GGA-PBEsol gives tetragonal Mn$_{2}$Cu$_{3}$Al (No. 99) a density of electronic states g(E) within roughly 0.2 eV on either side of the Fermi level of 0.652 states/eV per atom, a spin polarization P close to the Fermi level of -43.99 % and a maximum local spin moment of 3.193 Bohr magnetons. As measured, Mn2Cu3Al (cubic, Fd-3m) has an ordered moment of 4.5 μB (for Mn, 4.2 K).